1. BaSr2CaSe2S2 in P2/m: AM05 calculated E_g 2.06 eV
2. Y3HfO in Pm-3m: PBEsol electrical resistivity at 300 K 50.7 uOhm cm
3. Hf4C2SbTe in P-6m2: rev-vdW-DF2 heat of formation -0.89 eV/atom
4. SiH3Cl in Cmc21, at 4 GPa: HSE06+D3 atomic volume 12.6 Å^3/atom
5. VTa5Pt2 in P-4m2: r²SCAN atomic volume 16.7 Å^3/atom
6. ordered In0.75Ga0.25N in I-42m, biaxially strained by +2% in the (001) plane: PET-MAD-S 1.6 (machine-learned potential) total energy per atom referenced to zero strain 5.391 meV atom⁻¹, ⟨σ_∥⟩ (tension positive) 2.921 GPa
7. NbAuAl2 in P4/mmm, biaxially strained by +1% in the (100) plane: r2SCAN+SOC atomic volume 16.2 Å^3/atom
8. FeB-type TiSi, sheared by +2.25% between the [100] and [010] axes: LDA electronic density of states near the Fermi level (within about 0.2 eV) 0.318 states/eV per atom, total energy per atom referenced to zero strain 3.728 meV atom⁻¹, shear stress τ 3.738 GPa